1. Li3At2Cl (space group Imm2, No. 44): r2SCAN+rVV10 m_e* (DOS) 0.32 m₀, effective density of states for electrons at room temperature 4.6e+18 cm⁻³, CB1–CB2 separation 1.53 eV, valence-band hole effective mass 0.91 m₀, hole DOS mass m_dh 1.6 m₀, effective density of states at the valence band edge at room temperature 5e+19 cm⁻³
2. LaTe2O5Br (space group I4/mmm): r2SCAN+rVV10 m_e* (DOS) 1.8 m₀, effective density of states for electrons at room temperature 6.3e+19 cm⁻³, CB1–CB2 separation 0.20 eV, valence-band hole effective mass 1.7 m₀, hole DOS mass m_dh 4.4 m₀, effective density of states at the valence band edge at room temperature 2.3e+20 cm⁻³